Computed values

1. Bi₂SbTe (R-3m), (11-20) facet, film thickness 11.5 Å: SOGGA (remark: doubtful) average DOS within approximately ±0.2 eV of the Fermi level 0.243 states/eV per atom
2. Ca2Pd4ZnGe3 (P-4m2): rev-vdW-DF2 average DOS within approximately ±0.4 eV of the Fermi level 0.512 states/eV per atom